compound  symmetry  case  theory  remark  result
VFeAs2  Pmc21  spins up-up-down-down  r2SCAN meta-GGA  doubtful  relative energy ΔE (FM start = 0) 134.0 meV per Fe atom
Ba₄TiRu₃O₁₂  R-3m, No. 166  at 5 GPa  MS1  doubtful: the average over energy may be far from the value at the Fermi level itself, and can even change the other way  near-Fermi-level density of states (DOS, window half-width ≈ 0.4 eV) 0.305 states/eV per atom; spin polarization ratio near the Fermi energy -42.60 %